Crystal; System; Functional; Remark; Result
O_i defect in amorphous In-Ga-Zn oxide, cation ratio In:Ga:Zn = 2:1:1; at a site where it rests at charge 0 as a peroxide ion, with O bonded to In at 2.25 Å, In at 2.27 Å, In at 2.28 Å, and O bonded to In at 2.15 Å, In at 2.59 Å; DD-PBE0; "a learned potential made the glass; not checked against measurements, and a related check on crystals missed; one site in one model"; "(0/2−) CTL below the CBM 1.62 eV; (0/2−) CTL above the VBM 1.70 eV"
In-Ga-Zn oxide (amorphous, 1:3:2 metal atomic ratio); "O atom (bonded to 1 Ga and 2 Zn; 3.67 Å from the defect) at an O vacancy (charge +2; the missing O was bonded to 1 Ga and 2 Zn; nearest metals Zn at 2.4 Å, Zn at 2.6 Å, Ga at 2.8 Å, Ga at 3.4 Å and Ga at 3.4 Å)"; LAK on r²SCAN geometries; "such values missed their lab check; a learned potential made the glass"; NQCC C_Q for ¹⁷O 2.98 MHz
2×1-reconstructed clean Si(001) surface at +3.0% biaxial in-plane strain; reaction 2 Bi (top layer) → Bi2(g) + a dimer vacancy (desorption of a group V dimer) at the two atoms of one dimer (bare Bi and bare Bi), 2.51 nm² cell; RPBE//r²SCAN+rVV10; "not checked against measurements; its electronic state is in doubt"; reaction energy with products at infinite separation 4.71 eV
isolated Ga atom on defective free-standing ML 1H-WSe2 (one V_Se, upper Se sublayer); where it lands from above; r²SCAN+rVV10; -; "electrons lost by Ga according to Bader charge analysis 0.19 e; μ_Ga (Hirshfeld) 0.85 μ_B; total magnetic moment 3 μ_B; shortest Ga-W distance 2.72 Å"